Simulation summary

BiSbSe3, sheet, bilayer, 0° twist, Se over deeper-lying Se by r²SCAN+D3(BJ) (remark: doubtful) -> ionisation energy 5.55 eV
PtTe2, sheet, bilayer, 0° twist, Te atop Te by PBE+D3(BJ) -> ionisation energy 4.45 eV
O2W, sheet, two monolayers stacked with a 180° twist, oxygen above oxygen by rev-vdW-DF2 -> ionisation energy 6.52 eV
MoSe2, sheet by LDA -> ionisation energy 5.57 eV
CaCl2, sheet, bilayer, 0° twist, Cl atop Ca by PBEsol+D3(BJ) -> ionisation energy 7.98 eV
BiSbTe3, sheet, bilayer, 0° twist, Te atop Sb by PBE+D3(BJ) (remark: doubtful) -> ionisation energy 4.78 eV
STeW, sheet, bilayer, 0° twist, S atop W by r2SCAN (remark: doubtful) -> ionisation energy 3.16 eV
MoSeTe, sheet, bilayer, 0° twist, Te atop Se by HSE06 (remark: doubtful) -> ionisation energy 5.88 eV
GeSb2Se4, sheet by LDA (remark: doubtful) -> ionisation energy 5.01 eV
I2Pb, sheet, double layer, interlayer rotation 180°, I over a subsurface I site by revPBE+D3 -> ionisation energy 6.28 eV
Te2W, sheet by PBEsol -> ionisation energy 4.70 eV
CdCl2, sheet, two monolayers stacked with a 180° twist, chlorine above chlorine by LDA -> ionisation energy 8.13 eV
Bi2MnTe4, sheet by rSCAN -> ionisation energy 5.00 eV
MoTe2, sheet, two layers, turned 180°, Te over Te by rev-vdW-DF2 -> ionisation energy 5.10 eV
CGe, sheet by LDA -> ionisation energy 5.10 eV
PtSSe, sheet by PBE (remark: doubtful) -> ionisation energy 6.34 eV